| Compound | Space group | System | Method | Calculated band gap [eV] |
|---|---|---|---|---|
| orthorhombic SrSiO3 (strontium metasilicate) | P212121, orthorhombic | - | HSE06 hybrid DFT | 6.5 |
| orthorhombic ordered Mg0.5Zn0.5Se0.5Te0.5 | I212121, orthorhombic | at 8 GPa | HSE06 hybrid DFT | 2.6 |
| Ba2Au | Fm-3m | - | HSE06 hybrid DFT | 0.0 |
| monoclinic HgCa2O2Cl2 | C2/m, monoclinic | - | DSH | 6.6 |